Compound & Space group & Case & Functional & Result & measured \\
\hline
Fe$_{2}$O$_{6}$PbZr & #146 & - & PET-OMat-S (machine-learned potential) & elastic stiffness c44 43.36 GPa; Poisson's ratio (Voigt–Reuss–Hill average) 0.321; polycrystalline longitudinal sound velocity 5.480 km s⁻¹; aggregate shear-wave velocity V$_{S}$ 2.812 km s⁻¹; elastic Debye temperature θ$_{D}$ 404.1 K & - \\
ordered SnCdSe$_{1.5}$Te$_{0.5}$ & #123 & - & PET-OMAD-S (machine-learned potential) & elastic stiffness c44 15.18 GPa; Poisson's ratio (Voigt–Reuss–Hill average) 0.305; polycrystalline longitudinal sound velocity 3.579 km s⁻¹; aggregate shear-wave velocity V$_{S}$ 1.895 km s⁻¹; elastic Debye temperature θ$_{D}$ 214.6 K & - \\
LaO$_{6}$RuSr$_{2}$ & #148 & - & MACE-MPA-0 (machine-learned potential) & elastic stiffness c44 30.23 GPa & - \\
SiC (silicon carbide) & #166 & - & MEAM (force field) & elastic stiffness c44 154.6 GPa; Poisson's ratio (Voigt–Reuss–Hill average) 0.061; polycrystalline longitudinal sound velocity 10.59 km s⁻¹; aggregate shear-wave velocity V$_{S}$ 7.242 km s⁻¹; elastic Debye temperature θ$_{D}$ 1098 K & SiC (3C, F-43m): Debye temperature = 1200 K (300 K); SiC (phase not stated): longitudinal speed of sound = 12 km/s (ceramic, 298 K, hot-pressed), transverse speed of sound = 7.43 km/s (ultrasonic); SiC (α, P63mc): Poisson's ratio = 0.19 (ceramic) \\
ordered Sn$_{0.25}$Si$_{0.75}$ & #156 & - & GFN1-xTB (tight binding) & elastic stiffness c44 23.56 GPa; Poisson's ratio (Voigt–Reuss–Hill average) 0.316; Vickers hardness (empirical model) 4.676 GPa; polycrystalline longitudinal sound velocity 5.743 km s⁻¹; aggregate shear-wave velocity V$_{S}$ 2.977 km s⁻¹; elastic Debye temperature θ$_{D}$ 343.4 K & - \\
Ge2SSe & R-3m & - & PET-OMat-S (machine-learned potential) & elastic stiffness c44 50.66 GPa; Poisson's ratio (Voigt–Reuss–Hill average) 0.254; polycrystalline longitudinal sound velocity 4.553 km s⁻¹; aggregate shear-wave velocity V$_{S}$ 2.614 km s⁻¹; elastic Debye temperature θ$_{D}$ 311.2 K & - \\
Ti4ZnGeC2 & P-6m2 & - & PET-OMat-S (machine-learned potential) & elastic stiffness c44 70.11 GPa & - \\
B2 HfRu & Pm-3m & - & rSCAN & elastic stiffness c44 85.58 GPa; Poisson's ratio (Voigt–Reuss–Hill average) 0.282; polycrystalline longitudinal sound velocity 5.061 km s⁻¹; aggregate shear-wave velocity V$_{S}$ 2.787 km s⁻¹; elastic Debye temperature θ$_{D}$ 361.5 K & - \\
C$_{2}$NbSi & #160 & - & PET-OMat-S (machine-learned potential) & elastic stiffness c44 51.01 GPa; Poisson's ratio (Voigt–Reuss–Hill average) 0.308; polycrystalline longitudinal sound velocity 7.777 km s⁻¹; aggregate shear-wave velocity V$_{S}$ 4.098 km s⁻¹; elastic Debye temperature θ$_{D}$ 588.1 K & - \\
Cd$_{3}$In & #221 & constrained to the Ag$_{3}$In lattice & r2SCAN & elastic stiffness c44 11.91 GPa; Poisson's ratio (Voigt–Reuss–Hill average) 0.430; polycrystalline longitudinal sound velocity 4.125 km s⁻¹; aggregate shear-wave velocity V$_{S}$ 1.444 km s⁻¹; elastic Debye temperature θ$_{D}$ 185.1 K & - \\
Au$_{2}$Se$_{4}$Sr & #88 & - & SevenNet-0 (machine-learned potential) & elastic stiffness c44 8.55 GPa; Poisson's ratio (Voigt–Reuss–Hill average) 0.397; polycrystalline longitudinal sound velocity 2.616 km s⁻¹; aggregate shear-wave velocity V$_{S}$ 1.080 km s⁻¹; elastic Debye temperature θ$_{D}$ 120.7 K & - \\
C$_{5}$Ta$_{2}$Zr$_{3}$ & #187 & - & SevenNet-l3i5 (machine-learned potential) & elastic stiffness c44 5.99 GPa & - \\
O$_{8}$SiTiZr$_{2}$ & #82 & - & rigid-ion Morse (force field) & elastic stiffness c44 79.20 GPa; Poisson's ratio (Voigt–Reuss–Hill average) 0.315; polycrystalline longitudinal sound velocity 8.700 km s⁻¹; aggregate shear-wave velocity V$_{S}$ 4.521 km s⁻¹; elastic Debye temperature θ$_{D}$ 688.5 K & - \\
AgCd & #221 & - & r2SCAN & elastic stiffness c44 53.55 GPa; Poisson's ratio (Voigt–Reuss–Hill average) 0.392 & - \\
Hg3SSeTe & P3m1 & - & Stillinger-Weber (force field) & elastic stiffness c44 16.40 GPa; Poisson's ratio (Voigt–Reuss–Hill average) 0.351; polycrystalline longitudinal sound velocity 3.005 km s⁻¹; aggregate shear-wave velocity V$_{S}$ 1.441 km s⁻¹; elastic Debye temperature θ$_{D}$ 157.5 K & - \\
SrSnF4 & R-3m & - & SevenNet-l3i5 (machine-learned potential) & elastic stiffness c44 28.88 GPa; Poisson's ratio (Voigt–Reuss–Hill average) 0.326; polycrystalline longitudinal sound velocity 4.710 km s⁻¹; aggregate shear-wave velocity V$_{S}$ 2.391 km s⁻¹; elastic Debye temperature θ$_{D}$ 311.5 K & - \\
CoIn$_{2}$Li$_{4}$Zn & #160 & - & MACE-MPA-0 (machine-learned potential) & elastic stiffness c44 26.72 GPa & - \\
AlBi3Ga2 & P6_3mc & - & PET-OMat-S (machine-learned potential) & elastic stiffness c44 16.62 GPa; Poisson's ratio (Voigt–Reuss–Hill average) 0.272; polycrystalline longitudinal sound velocity 3.093 km s⁻¹; aggregate shear-wave velocity V$_{S}$ 1.731 km s⁻¹; elastic Debye temperature θ$_{D}$ 177.4 K & - \\
double hexagonal close-packed magnesium & - & P63/mmc starting geometry & PBEsol & elastic stiffness c44 17.31 GPa; Poisson's ratio (Voigt–Reuss–Hill average) 0.283; polycrystalline longitudinal sound velocity 5.921 km s⁻¹; aggregate shear-wave velocity V$_{S}$ 3.255 km s⁻¹; elastic Debye temperature θ$_{D}$ 382.1 K & Mg (phase not stated): Poisson's ratio = 0.28 (120 K), longitudinal speed of sound = 5.77 km/s (bulk (plate) velocity), transverse speed of sound = 3.05 km/s (polycrystal, drawn and annealed), Debye temperature = 320 K (100 to 300 K, calorimetric, chosen to fit specific heat at 100-300 K) \\
ordered In$_{0.25}$Ga$_{0.75}$Se & #156 & - & PET-OMAD-S+D3(BJ) (machine-learned potential) & elastic stiffness c44 15.27 GPa & - \\
CdHg$_{2}$Te$_{3}$ & #156 & - & MACE-MPA-0 (machine-learned potential) & elastic stiffness c44 11.42 GPa; Poisson's ratio (Voigt–Reuss–Hill average) 0.332; polycrystalline longitudinal sound velocity 2.833 km s⁻¹; aggregate shear-wave velocity V$_{S}$ 1.419 km s⁻¹; elastic Debye temperature θ$_{D}$ 142.3 K & - \\
ordered Sc$_{0.5}$Ga$_{0.5}$N & #123 & - & MACE-MPA-0 (machine-learned potential) & elastic stiffness c44 120.2 GPa; Poisson's ratio (Voigt–Reuss–Hill average) 0.258; polycrystalline longitudinal sound velocity 7.875 km s⁻¹; aggregate shear-wave velocity V$_{S}$ 4.500 km s⁻¹; elastic Debye temperature θ$_{D}$ 673.1 K & - \\
InNi$_{6}$Sn & #123 & - & MACE-MPA-0 (machine-learned potential) & elastic stiffness c44 98.27 GPa; Poisson's ratio (Voigt–Reuss–Hill average) 0.297; polycrystalline longitudinal sound velocity 5.276 km s⁻¹; aggregate shear-wave velocity V$_{S}$ 2.833 km s⁻¹; elastic Debye temperature θ$_{D}$ 400.7 K & - \\
MnNi$_{9}$PtRu & #99 & - & MACE-MPA-0 (machine-learned potential) & elastic stiffness c44 123.5 GPa; Poisson's ratio (Voigt–Reuss–Hill average) 0.300; polycrystalline longitudinal sound velocity 5.662 km s⁻¹; aggregate shear-wave velocity V$_{S}$ 3.027 km s⁻¹; elastic Debye temperature θ$_{D}$ 441.7 K & - \\